Computed values

| crystal | symmetry | functional | E_form [eV atom⁻¹] |
|---|---|---|---|
| trigonal Hg3Zn3SeTe5 | P3m1 | r2SCAN | -0.37 |
| hexagonal Ti2PtPdGa2 | P-6m2 | PBEsol | -0.78 |